Simulation summary

Formula & Space group & System & Theory & Work function [eV] & measured \\
\hline
BaAgAs & P6₃/mmc & (11-20) slab, thickness t = 6.8 Å & WC & 3.36 & - \\
TiMo₂ & Fmmm & (0 1 0) slab, thickness t = 6.9 Å & r2SCAN & 4.69 & - \\
C54-titanium disilicide & - & (0 0 1) slab, thickness t = 8.5 Å & PBEsol & 3.78 & TiSi2 (Fddd): work function 3.95 eV \\
TiRuGe & P4/nmm & (0 0 1) slab, thickness t = 18.2 Å & PBE & 3.86 & - \\
C49 zirconium disilicide & - & (0 0 1) slab, thickness t = 9.2 Å & PBE & 4.30 & ZrSi2 (Cmcm): work function 3.95 eV \\
Hf₂PtNiSn₂ & R3m & (11-20) slab, thickness t = 8.7 Å & r2SCAN & 4.32 & - \\
iron monoboride (FeB) & Pnma & (0 0 1) slab, thickness t = 7.9 Å & PBEsol & 4.85 & FeB (Pnma): work function 3.6 eV \\
HfZrC₂ & R-3m & (10-10) slab, thickness t = 5.7 Å & PBEsol & 3.95 & - \\